Calculated properties

Crystal & Space group & Method & Average distance from the Na site to its 8 nearest neighbors [Å] \\
\hline
NaRb$_5$C$_2$O$_6$F$_2$ & Pm & DFT (r2SCAN) & 2.796 \\
Rb3NaI8 & Cm & DFT (PBEsol) & 3.557 \\